r2SCAN+U+rVV10 gives FeTlBr<sub>3</sub> [Pnma] a 1D u<sub>rms</sub>(Tl) at 298 K of 0.167 Å, a 1D u<sub>rms</sub>(Fe) at 298 K of 0.126 Å and a 1D u<sub>rms</sub>(Br) at 298 K of 0.129 Å.

r²SCAN predicts that w-BAs has a 1D u<sub>rms</sub>(B) at 298 K of 0.064 Å and a 1D u<sub>rms</sub>(As) at 298 K of 0.053 Å.

r2SCAN+rVV10 gives defect chalcopyrite Ga<sub>2</sub>HgTe<sub>4</sub> [I-4] a 1D u<sub>rms</sub>(Hg) at 298 K of 0.148 Å, a 1D u<sub>rms</sub>(Ga) at 298 K of 0.121 Å and a 1D u<sub>rms</sub>(Te) at 298 K of 0.118 Å.

r2SCAN+U predicts that NiNa<sub>4</sub>TeO<sub>6</sub> [P-1] has a 1D u<sub>rms</sub>(Na) at 298 K of 0.115 Å, a 1D u<sub>rms</sub>(Ni) at 298 K of 0.069 Å, a 1D u<sub>rms</sub>(Te) at 298 K of 0.058 Å and a 1D u<sub>rms</sub>(O) at 298 K of 0.077 Å.

r²SCAN gives ZrRu<sub>2</sub>Ge [Fm-3m] a 1D u<sub>rms</sub>(Ru) at 298 K of 0.057 Å, a 1D u<sub>rms</sub>(Zr) at 298 K of 0.055 Å and a 1D u<sub>rms</sub>(Ge) at 298 K of 0.067 Å.

r²SCAN gives monoclinic YLiO<sub>2</sub> a 1D u<sub>rms</sub>(Li) at 298 K of 0.129 Å, a 1D u<sub>rms</sub>(Y) at 298 K of 0.067 Å and a 1D u<sub>rms</sub>(O) at 298 K of 0.082 Å.

r²SCAN gives Zn2TiO4 [P4322] a 1D u<sub>rms</sub>(Zn) at 298 K of 0.082 Å, a 1D u<sub>rms</sub>(Ti) at 298 K of 0.076 Å and a 1D u<sub>rms</sub>(O) at 298 K of 0.076 Å.

r2SCAN+U+rVV10 gives Ti<sub>2</sub>CsCl<sub>7</sub> [P2/c] a 1D u<sub>rms</sub>(Cs) at 298 K of 0.157 Å, a 1D u<sub>rms</sub>(Ti) at 298 K of 0.113 Å and a 1D u<sub>rms</sub>(Cl) at 298 K of 0.139 Å.